{"formula": "Al8Pb", "sg": "I4/mmm, No. 139", "case": "on the lattice of Al8Ge", "xc": "DFT (PBEsol)", "density of electronic states g(E) within roughly 0.2 eV on either side of the Fermi level [states/eV per atom]": 0.403}
{"formula": "CaGe2O7Ti", "sg": "C2, No. 5", "case": "+1% biaxial strain in the (001) plane, other dimensions held", "xc": "hybrid DFT (HSE06)", "theoretical bandgap energy [eV]": 4.89}
{"formula": "H2INa", "sg": "P2_1/m, No. 11", "xc": "SCAN+rVV10", "effective mass of electrons [mₑ]": 0.54}
{"formula": "A15 Nb3Si", "sg": "Pm-3n", "xc": "vdW-DF2", "density of electronic states g(E) within roughly 0.2 eV on either side of the Fermi level [states/eV per atom]": 1.376}
{"formula": "Cu7Pt2", "sg": "Immm, No. 71", "xc": "EAM (force field)", "polycrystalline shear modulus in the Voigt-Reuss-Hill approximation [GPa]": 40.83, "Young's modulus (Voigt–Reuss–Hill average) [GPa]": 111.1, "Poisson's ratio (Hill)": 0.361, "longitudinal wave velocity of the polycrystalline aggregate [km/s]": 3.875, "v_t (polycrystal) [km/s]": 1.808, "elastic-constant Debye temperature T_D [K]": 262.3}
{"formula": "InP (indium(III) phosphide)", "xc": "GLLB-SC", "effective mass of electrons [mₑ]": 0.08, "experimental value": "electron mass = 0.078 m_e (zincblende)"}
{"formula": "ordered Hg0.75Zn0.25Te", "sg": "Pc, No. 7", "xc": "mBJ", "effective mass of electrons [mₑ]": 0.04}
{"formula": "Ni2PdPtSi4Zr4", "sg": "Pm, No. 6", "xc": "DFT (PBEsol)", "effective mass of electrons [mₑ]": 0.89}